Computed values

amorphous InGaZnO4 generated with a cooling rate of 3 K/ps, In atom (bonded to 5 O at 2.03 to 2.22 Å), defect-free, quenched sample 2 / LAK on r2SCAN geometries (remark: such values missed their lab check, which had only other elements; a learned potential made the glass) / quadrupole coupling constant C_Q of ¹¹⁵In: -121 MHz
amorphous indium-gallium oxide (1:1 In:Ga), In atom (with a share of the trapped electrons; neighbours O at 2.11, 2.19, 2.30 and 2.46 Å; nearest metal In at 2.93 Å; 3.68 Å from the defect) at interstitial H (charge -1; as a hydroxyl; nearest metals Ga at 2.3 Å, In at 2.5 Å, In at 2.7 Å, In at 2.7 Å and In at 2.9 Å) / DFT (r2SCAN) (remark: such values missed their lab check, which had only other elements; a learned potential made the glass; metals trap two of the electrons, and in HSE06 such forms are almost never as stable as charge +1) / quadrupole coupling constant C_Q of ¹¹⁵In: -310 MHz / asymmetry parameter of the nuclear quadrupole interaction: 0.70
amorphous In-Ga-Zn oxide (In:Ga:Zn = 3:1:2), In atom (bonded to 5 O at 2.09 to 2.25 Å), defect-free, quenched sample 5 / HSE06 on r2SCAN geometries (remark: such values missed their lab check, which had only other elements; a learned potential made the glass) / quadrupole coupling constant C_Q of ¹¹⁵In: 187 MHz
a-InGaZnO (In:Ga:Zn = 10:1:1), In atom (bonded to 6 O at 2.08 to 2.38 Å), defect-free, quenched sample 4 / r2SCAN with semicore states (remark: such values missed their lab check, which had only other elements; a learned potential made the glass; the sign means little, as η is near 1) / quadrupole coupling constant C_Q of ¹¹⁵In: 164 MHz
In2O3 in the amorphous state, In atom (bonded to 6 O; 3.16 Å from the defect) at interstitial H (charge -1; as a hydroxyl; nearest metals In at 2.6 Å, In at 2.7 Å, In at 2.7 Å, In at 3.2 Å and In at 3.2 Å) / HSE06 on r2SCAN geometries (remark: such values missed their lab check, which had only other elements; a learned potential made the glass; it may ionize in a larger cell; metals trap two of the electrons, and in HSE06 such forms are almost never as stable as charge +1; includes a lasting rearrangement of the glass) / quadrupole coupling constant C_Q of ¹¹⁵In: -135 MHz
amorphous indium-zinc oxide (5:1 In:Zn), In atom (bonded to 5 O at 2.00 to 2.24 Å), defect-free, quenched sample 2 / LAK on r2SCAN geometries (remark: such values missed their lab check, which had only other elements; a learned potential made the glass) / quadrupole coupling constant C_Q of ¹¹⁵In: -214 MHz
a-InGaZnO (In:Ga:Zn = 1:1:2), In atom (bonded to 6 O at 2.10 to 2.28 Å) (the lower in coupling of 2 such), defect-free, quenched sample 6 / HSE06 on r2SCAN geometries (remark: such values missed their lab check, which had only other elements; a learned potential made the glass) / quadrupole coupling constant C_Q of ¹¹⁵In: -123 MHz
a-InGaZnO (In:Ga:Zn = 5:1:3), In atom (bonded to 6 O; 3.83 Å from the defect) at an O vacancy holding one H (charge -1; as H on metal; the missing O was bonded to 1 Ga and 2 Zn; nearest metals Zn at 2.0 Å, Zn at 2.0 Å, Ga at 2.1 Å, In at 2.6 Å and Ga at 3.3 Å) / DFT (r2SCAN) (remark: such values missed their lab check, which had only other elements; a learned potential made the glass; metals trap two of the electrons, and in HSE06 such forms are almost never as stable as charge +1) / quadrupole coupling constant C_Q of ¹¹⁵In: 126 MHz / asymmetry parameter of the nuclear quadrupole interaction: 0.64
a-InGaZnO (In:Ga:Zn = 3:1:1), In atom (bonded to 6 O at 2.13 to 2.27 Å), defect-free, quenched sample 3 / LAK on r2SCAN geometries (remark: such values missed their lab check, which had only other elements; a learned potential made the glass) / quadrupole coupling constant C_Q of ¹¹⁵In: -97 MHz